lanthanum in place of silicon close to where SiO2 meets the polar surfaces of the 4H polytype of SiC, 4H-SiC(000-1)/SiO2, C face, interface 2, 0.9 Å inside the SiC, site coordination 4 C
functional: r2SCAN
remark: one site in one model; one charge is only metastable; includes a wider rearrangement of the stack; not converged with the cell's size
thermodynamic transition level ε(-1/-2) relative to the 4H-SiC valence band maximum: 2.83 eV